Calculated properties

[TASK] vacant O site near the boundary between non-crystalline La₂O₃ and non-crystalline SiO₂, 6.1 Å into the amorphous La2O3 from interface 1, at a site bonded to 4 La (remark: one site in one model; a nearby site is lower; a lower state of another sort isn't counted; includes a wider rearrangement of the stack; not converged with the cell's size; a lower structure may be missing; the same calculation in HSE06 missed its lab check): defect level (+2/+1) above EV of a-La₂O₃ = 2.93 eV
[TASK] vacant O site near the boundary between non-crystalline La₂O₃ and non-crystalline HfO₂, 5.4 Å into the amorphous HfO2 from interface 1, at a site bonded to 3 Hf (remark: one site in one model; the glass itself may hold the carrier; the same calculation in HSE06 missed its lab check): defect level (0/-2) above EV of a-La₂O₃ = 3.88 eV